Computed values

When acetylacetone (enol) adsorbed on fluorinated hexagonal La2O3(0001), with 15.0 F per nm² (coverage 0.83 per nm², intact) is calculated with r²SCAN+rVV10 (remark: not checked against measurements; one of several forms of this termination; the surface is metastable, as it has a lower form), the adsorption energy (negative if bound) is -1.25 eV.

We ran r²SCAN+rVV10 on a Cl atom (in ClH2Si; bonded to Si, and to Ti of the surface) of reacted SiH2Cl2 (split into ClH2Si (on O and Ti) and Cl (on Ti)) on pristine (101) facet of anatase TiO2 (coverage 0.86 per nm²) (remark: other products may be lower) and found that its bond length Cl-Si is 2.14 Å, its bond length Cl-Ti (to the surface) is 2.76 Å and its height above the adsorbate-free surface's top heavy atom is 1.7 Å.

When polar orthorhombic (Pca21) ZrO2 with Ge on 3.12% of the cation sites and Sn on 3.12% of the cation sites (stress-free, one quasi-random Zr30GeSnO64 cell, single domain, axis 1 the long one and 3 along the polarization as counted from fluorite) is calculated with DFT (LDA) (remark: not checked against measurements), the elastic constant C11 is 362 GPa, the elastic constant C22 is 383 GPa, the elastic constant C33 is 373 GPa, the elastic constant C23 is 130 GPa, the elastic constant C13 is 114 GPa and the elastic constant C12 is 146 GPa.

When the band of the symmetric Ru-Si stretch of SiH bonded to three Ru (mixed with the wag of H bonded to Ru and Si; one mode per cell) at the reacting site before the step Cl* + SiH3* → SiH3Cl (earlier: SiH3Cl dissociates at its bond to Cl) on bare Ru(0001) surface (1.0 nm² cell) is calculated with r²SCAN+rVV10, the mean length of the stretching bonds is 2.361 Å, the Cartesian force constant between the bond's two atoms (along the bond) is 7.3 eV/Å² and the share of the named motion in the band is 58 %.

When an O atom (bonded to 3 In at 2.04 to 2.20 Å) in a-In-Zn-O (cation ratio In:Zn = 5:1) (defect-free, quenched sample 5) is calculated with r²SCAN with semicore states (remark: such values missed their lab check; a learned potential made the glass), the quadrupole coupling C_Q of ¹⁷O is 2.94 MHz.

We ran r²SCAN+rVV10 on CH4 adsorbed on bare C(100)-(2×1), symmetric-dimer reconstruction (coverage 0.99 per nm², intact) (remark: this method missed its lab check; a lower magnetic state wasn't used) and found that its adsorption energy (negative if bound) is -0.16 eV.

We ran rev-vdW-DF2 on an ordered monolayer of the carboxylic acid C12H24O3 (R-COOH → RCOO* + H*, R = 11-hydroxyundecyl, H* on a surface anion) on bare wurtzite ZnO(10-10) (2.98 molecules per nm², 1 per cell) and found that its number of gauche bonds in the tails is 0 per cell, its mean number of bonds to the surface is 2 per molecule and its mean bond length from the molecule's O to the surface's Zn is 2.01 Å.

When a nearest-neighbor Zr_Al–Zr_Al pair in wurtzite AlN (charge -1, spin 1/2, about Cs symmetry, nucleus: Zr with 5 N at 2.11 to 2.62 Å, part of the defect and with the most spin) is calculated with PBEsol on HSE06 geometries (remark: hardly checked against measurements for such a metal; much of the isotropic part may be the PAW potential's error; the isotropic part is numerically unsure by about 3 MHz; the orbital term is left out, and may be large; the isotropic part lacks core polarization), the isotropic ⁹¹Zr hyperfine coupling a is 14.9 MHz.

We ran HSE06-D3(BJ)//r²SCAN+rVV10 with a ωB97M-V cluster correction on the reaction Sn-O-H* + SiH3(NiPr2) → Sn-O-SiH3* + HNiPr2 (next cycle's ligand exchange; following O-H* + SnCl4 → O-SnCl3* + HCl and then O-SnCl3* + H2O → O-SnCl2(OH)* + HCl and then O-SnCl2(OH)* + H2O → O-SnCl(OH)2* + HCl and then O-SnCl(OH)2* + H2O → O-Sn(OH)3* + HCl; the grafted Sn is bonded to one O and one OH of the surface) on α-cristobalite SiO2(101) with a single-silanol surface concentration of 4.9 × 10¹⁴ cm⁻² (1.63 nm² cell) (remark: r2SCAN+rVV10 missed its lab check on barriers; a barrierless path may exist; other bonds change too; the starting surface has a lower form) and found that its reverse barrier (largest rise from a minimum to a saddle) is 1.45 eV and its overall barrier (largest rise from any state to a later one, desorption included) is 0.88 eV.

We ran r²SCAN+rVV10 on the etch step (*Ge)(*Si)(*SiH)GeH + Cl2(g) → (*Ge)(*SiH)GeHCl + *SiCl (Cl2 breaking the Ge-Si back bond) on (100)-oriented Si0.5Ge0.5 with a 2×1 surface whose dimer atoms each carry one H (at the Ge that starts bonded to H at 1.54, Si at 2.40, Si at 2.46 and Ge at 2.44 Å, whose 2.40 Å bond breaks, 1.22 nm² cell) (remark: its k-points omit Γ, so the gap may be too wide; one random arrangement of the alloy) and found that its highest occupied level of the slab (before the step, relative to vacuum) is -5.06 eV, its lowest unoccupied level of the slab (before the step, relative to vacuum) is -3.38 eV, its highest occupied level of the slab (after the step, with any gaseous product gone, relative to vacuum) is -5.53 eV and its lowest unoccupied level of the slab (after the step, with any gaseous product gone, relative to vacuum) is -3.84 eV.

We ran dielectric-dependent range-separated hybrid r²SCAN on NO on Se's site in free-standing monolayer 1T-PtSe2 and found that its most stable charge with Fermi level in mid gap is 0.00 e, its highest stable charge is 1 e and its lowest stable charge is -1 e.

We ran hybrid DFT (HSE06) on Al on Si's site next to P on Si's site in HfSiO4 (I41/amd) (charge +1, spin 1/2, about Cs symmetry, nucleus: O with 1 Si at 1.63 Å and 2 Hf at 2.11 to 2.31 Å, 2.77 Å from the atom with the most spin, mean of 2 alike) and found that its principal ¹⁷O hyperfine value (smallest in size) is 0.44 MHz, its principal ¹⁷O hyperfine value (middle in size) is 0.56 MHz, its principal ¹⁷O hyperfine value (largest in size) is -16.9 MHz and its core-polarization part of the isotropic ¹⁷O hyperfine coupling is 4.60 MHz.

We ran r²SCAN with HSE06 band edges on Br_O in ferroelectric LiNbO3 (in the growth that favours it most, with chemical potentials relative to the elements of -1.47 eV for Br and -3.56 eV for O) (remark: an unsure finite-size correction; not checked against measurements) and found that its formation energy with Fermi level at valence band top (charge +7) is -9.90 eV, its formation energy with Fermi level at valence band top (charge +6) is -8.71 eV and its formation energy with Fermi level at valence band top (charge +5) is -7.72 eV.

When a surface Hf atom (bonded to 5 O and H, and to C of the adsorbate; 0.8 Å below the adsorbate-free surface's top heavy atom) beside intact adsorbed AlEt3 on clean m-HfO2(001) (coverage 0.95 per nm²) is calculated with HSE06 ΔSCF on r²SCAN+rVV10 geometries (remark: its lab check passed, but had no case like this; the surface is metastable, as it has a lower form; at best metastable, as a reacted form is lower; less sure for a transition metal in a compound), the core-level Hf 4f7/2 binding-energy shift (relative to the substrate's own line) is 0.10 eV.

When a Zn atom (neighbours O at 1.94, 2.00 and 2.01 Å; H at 1.73 Å; nearest metal Zn at 2.99 Å; 1.73 Å from the defect) at an O vacancy holding two H (charge 0; as two H on metals; the missing O was bonded to 4 Zn; nearest metals Zn at 1.9 Å, Zn at 1.9 Å, Zn at 1.9 Å, Zn at 2.2 Å and Ga at 3.5 Å) in a-In–Ga–Zn–O with cation ratio In:Ga:Zn = 5:1:6 is calculated with DFT (r2SCAN) (remark: such values missed their lab check; a learned potential made the glass), the quadrupole coupling C_Q of ⁶⁷Zn is -13.0 MHz and the field-gradient asymmetry η is 0.35.

We ran DFT (r2SCAN) on a Si vacancy near the interface of Si2N2O on Si(001) (9.0 Å into the Si from interface 2, at a site bonded to 4 Si) (remark: one site in one model; shallow levels aren't counted; the defect moves or rebonds away from this site; a broken-symmetry spin state) and found that its stable charge with the Fermi level at the VBM of Si is 0.00 e and its stable charge with the Fermi level at the CBM of Si is -2 e.